DFT results

Crystal; System; Functional; Remark; Onset energy of the oxygen K-edge NEXAFS spectrum at the 0.25 Mb level [eV]; O K-edge absorption centroid position in the 528–548 eV window [eV]; Energy of the absorption maximum in the single-peaked O K-edge spectrum [eV]
amorphous InGaZnO4 (cooled at 270 K/ps); O atom (neighbours Ga at 1.87 Å (which has 4 O), Ga at 1.88 Å (4 O), In at 2.13 Å (4 O)), defect-free, quenched sample 1, 1 eV broadening, energy scale calibrated to ZnO's measured peak; r2SCAN with a full core hole; "such values missed their lab check; a learned potential made the glass"; 532.59; 538.27; 536.4